Simulation summary

With HSE06 hybrid DFT, we obtain for CNAS (Ca$_{3}$Al$_{3}$Si$_{2}$NbO$_{14}$) (remark: doubtful: it includes the strain energy of another functional's geometry) a formation energy of -3.16 eV/atom. Calculations on Li$_{3}$WO$_{3}$H$_{3}$ (R3, #146) with HSE06 hybrid DFT yield a formation energy of -1.30 eV/atom. With AM05, we obtain for ordered ZnS$_{0.5}$Se$_{0.25}$Te$_{0.25}$ (R3m, #160) (remark: doubtful: it includes the strain energy of another functional's geometry) a formation energy of -0.42 eV/atom. Calculations on WMoO$_{5}$ (Pmma, #51) with rVV10 (remark: doubtful: it includes the strain energy of another functional's geometry) yield a formation energy of -2.13 eV/atom. With DFT (PBEsol), we obtain for ordered In$_{1.5}$Al$_{0.5}$PBi (P1, #1) a formation energy of -0.03 eV/atom. With DFT-LDA, we obtain for WMo$_{2}$Se$_{4}$Te$_{2}$ (P-6m2, #187) a formation energy of -0.42 eV/atom. With r2SCAN meta-GGA, we obtain for In$_{2}$Ga$_{3}$Al$_{2}$Sb$_{7}$ (R3m, #160) a formation energy of -0.22 eV/atom. With RPA@r²SCAN, we obtain for silver zinc phosphate (AgZnPO$_{4}$) (I-4, #82) a formation energy of -1.77 eV/atom.